Calculated properties

According to EAM (force field), W6Ag (space group No. 69) (biaxial ε_∥ = -0.8%, (100) plane) has an energy relative to the unstrained cell of 2.895 meV/atom and a mean in-plane stress, positive in tension of -3.586 GPa.